DFT results

According to DFT (r2SCAN), a (100) slab of tetragonal SnMgCs2Te4 [I-42m] (4.5 Å film) has an EA of 3.50 eV.
At the DFT (LDA) level, a (100) slab of orthorhombic mercuric selenide [Pmmn] (6.5 Å film) shows an EA of 4.94 eV.
According to DFT (r2SCAN), a (110) slab of tetragonal Au2Cs3Br [P4/mmm] (11.9 Å film) has an EA of 1.68 eV.
At the DFT (LDA) level, a sheet of Sb2STe2 [R-3m] (1 layer) shows an EA of 4.45 eV.
According to PBEsol+D3, the (10-10) surface of Cs2LaAgI6 [P-3m1] (14.5 Å film) has an EA of 2.35 eV.
At the DFT (r2SCAN) level, the (010) surface of NaLiTe [Pnma] (9.1 Å film) shows an EA of 2.10 eV.
According to hybrid DFT (HSE06), the (010) surface of CdZn4Se3Te2 [Imm2] (6.3 Å film) has an EA of 3.47 eV.
At the r²SCAN+SOC level, a (110) slab of tetragonal CsClF [I4/mmm] (12.0 Å film) shows an EA of 2.67 eV.
At the MS2 level, a (001) slab of orthorhombic bismuth oxysulfide [Pnnm] (9.5 Å film) shows an EA of 4.19 eV.
According to DFT-PBEsol, a thin (001)-oriented layer of MgCaF4 (about 8 Å thick (on the ordered crystal's own axes), with Br for the outermost F) has an EA of 2.54 eV.
According to hybrid DFT (HSE06), a (001) slab of α-silver metavanadate (5.3 Å film) has an EA of 4.72 eV.
According to r²SCAN+SOC, a 2D sheet of rhombohedral OsLi2Cl6 [R-3] (1 layer) has an EA of 6.16 eV.